Simulation summary

## Fe₃Ni₂Ir (space group Cmmm, #65)
r2SCAN results
E_f: -0.08 eV per atom

## Ni6InAl (space group P4/mmm)
r2SCAN results
volume scaling exponent of the magnetic moment: 1.06
bulk modulus (K): 186 GPa

## LaYCoCu (space group Amm2, #38)
r2SCAN results
interband ε2 at 0.5 eV: 74
interband ε2 at 0.75 eV: 46
interband ε2 at 1 eV: 36
interband ε2 at 1.25 eV: 27
interband ε2 at 1.5 eV: 21
interband ε2 at 2 eV: 17

## Mg4In5Sn2 (space group P2/m)
r2SCAN results
CIELAB lightness L*: 93
CIE 1976 a* coordinate: 0.00
colour coordinate b*: 5
C*ab: 5